* Mg₃Pt₄Ga (#139): r²SCAN ⟨q_Bader⟩(Mg) 1.63 e, ⟨q_Bader⟩(Pt) -1.39 e, ⟨q_Bader⟩(Ga) 0.68 e
* Sc₃Pd₂Ga₇ (#65): r²SCAN ⟨q_Bader⟩(Sc) 1.55 e, ⟨q_Bader⟩(Pd) -1.23 e, ⟨q_Bader⟩(Ga) -0.31 e